{"formula": "Co/Si-terminated CoSi2(110) with adsorbed CH2CHNH2", "xc": "r2SCAN+rVV10//rev-vdW-DF2", "remark": "the same calculation in rev-vdW-DF2 missed its lab check on binding energies", "harmonic ΔG_ads at 200 °C, 10 Pa [eV]": -0.38, "harmonic ΔG_ads at 300 °C, 10 Pa [eV]": -0.09, "harmonic ΔG_ads at 400 °C, 10 Pa [eV]": 0.20}
{"formula": "BHF2(ads) on Pt(111)", "xc": "rev-vdW-DF2", "remark": "this method missed its lab check on binding energies; some starts fell apart, so it may be short-lived", "harmonic ΔG_ads at 200 °C, 10 Pa [eV]": 0.91, "harmonic ΔG_ads at 300 °C, 10 Pa [eV]": 1.11, "harmonic ΔG_ads at 400 °C, 10 Pa [eV]": 1.30}
{"formula": "Al(N(CH3)2)2Cp adsorbed on the Al termination of NiAl(100)", "xc": "RPBE//rev-vdW-DF2", "remark": "the same calculation in rev-vdW-DF2 missed its lab check on binding energies; an adsorbate's ring lies on the surface, and has nearly left its metal", "harmonic ΔG_ads at 200 °C, 10 Pa [eV]": -0.14, "harmonic ΔG_ads at 300 °C, 10 Pa [eV]": 0.25, "harmonic ΔG_ads at 400 °C, 10 Pa [eV]": 0.63}
{"formula": "SiFI3 on a C54 TiSi2(131) surface terminated by both Si and Ti atoms (indexed with a < b < c)", "xc": "optB88-vdW//rev-vdW-DF2", "remark": "the same calculation in rev-vdW-DF2 missed its lab check on binding energies; an adsorbate has partly split; close to its periodic image, so may depend on the cell's size; some starts fell apart, so it may be short-lived", "harmonic ΔG_ads at 200 °C, 10 Pa [eV]": -1.40, "harmonic ΔG_ads at 300 °C, 10 Pa [eV]": -1.14, "harmonic ΔG_ads at 400 °C, 10 Pa [eV]": -0.88}